Simulation summary

Compound; Symmetry; System; Method; Result; observed
Be12Pd; I4/mmm; -; DFT-r2SCAN; "lattice constant a 7.256 Å; lattice constant c 4.182 Å"; a = 7.271, c = 4.251 Å (ThMn12 type)
HfZrS2Se2; C2/m; -; r²SCAN+D3(BJ); "lattice constant a 25.10 Å; lattice constant b 3.714 Å; lattice constant c 6.418 Å; density 5.645 g/cm³; mean distance to the nearest neighbour 2.584 Å; β of the conventional cell 104.7 °"; -
pyrite-type GeN2; Pa-3; Bi substituting for Ge, 1 in 8; DFT-r2SCAN; "lattice constant a 4.800 Å; mean distance from the doped site to its 6 nearest neighbours 2.268 Å; change in volume per atom 7.692 %"; -
MoRuRhCo; Pm; -; DFT-r2SCAN; "lattice constant a 5.329 Å; lattice constant b 4.238 Å; lattice constant c 5.361 Å"; -
SrPtCuGa2; P4/nmm; zinc-for-gallium substitution (Zn_Ga) (5-fold site), 25% Zn-doped; DFT-r2SCAN; "lattice constant a 4.435 Å; lattice constant c 9.823 Å; mean distance from the doped site to its 5 nearest neighbours 2.499 Å; change in volume per atom -0.152 %"; -
LaPdGa; P-6m2; -; DFT-r2SCAN; "lattice constant a 4.471 Å; lattice constant c 3.987 Å"; -
La3CuAl3Si2; P31m; In substituting for Si, 1 in 6; DFT-r2SCAN; "lattice constant a 7.304 Å; lattice constant c 4.416 Å; mean distance from the doped site to its 9 nearest neighbours 3.123 Å; change in volume per atom 2.401 %"; -
Co2AgCu2; R3m; -; DFT-r2SCAN; "lattice constant a 2.589 Å; lattice constant c 32.64 Å"; -